First-principles data

V_O–H complex near the Si(001)/HfO2 interface, 2.7 Å into the amorphous HfO2 from interface 1, the upper (001) face of Si against HfO2
functional: hybrid DFT (HSE06)
remark: one site in one model; shallow levels aren't counted; the passivant doesn't stay bonded at the defect; a nearby site is lower; a lower state of another sort isn't counted; includes a wider rearrangement of the stack; its depth differs with its charge
q(EF = E_VBM), Si: 3 e
q(EF = EC), Si: 1 e

low-k organosilicate glass (SiCOH) with a 1:1 CH3:Si ratio (Si22C22O33H66 supercell), reaction Si-O + H2S → Si-SH + H-O of one molecule with one Si-O bond, at one 1.61 Å bond picked as typical, with the attacked Si bonded to 3 O and 1 C, and the leaving O to 2 Si at an angle of 149° to the bond, before the molecule comes
functional: r²SCAN+rVV10
remark: the glass is a bond-switching model
Bader effective charge of the Si being attacked: 3.15 e
q_Bader(leaving O): -1.65 e

a-Ga-Zn-O (cation ratio Ga:Zn = 1:5), O atom (bonded to 4 Zn; 2.80 Å from the defect) at an O vacancy with one H 2.4 Å away (charge -1; as H on metal; the missing O was bonded to 4 Zn; the metals nearest to the vacant site are Zn at 1.6 Å, Zn at 1.6 Å, Zn at 1.8 Å, Zn at 2.3 Å and Zn at 3.2 Å)
functional: DFT (r2SCAN)
remark: such values missed their lab check; a learned potential made the glass; the structure isn't a minimum in HSE06; it may ionize in a larger cell; metals trap two of the electrons, and in HSE06 such forms are almost never as stable as charge +1
¹⁷O quadrupole coupling constant (C_Q): -2.29 MHz
quadrupolar asymmetry parameter ηQ: 0.52

unsupported (100) nanosheet comprising 6 cationic layers of orthorhombic Pbcn-HfO2, indexed on a 4.9 × 5.7 × 5.2 Å cell, at -3% biaxial strain, bare
functional: r²SCAN+rVV10
remark: not checked against measurements; it may have no barrier to the lower form; only metastable
mean cation–O bond length for 2-coordinate O on the higher-vacuum-level side: 2.04 Å
average net Bader charge of O with 2 cation neighbors at the face with the higher E_vac: -1.29 e
mean cation–O bond length for 3-coordinate O on the higher-vacuum-level side: 2.08 Å
average net Bader charge of O with 3 cation neighbors at the face with the higher E_vac: -1.31 e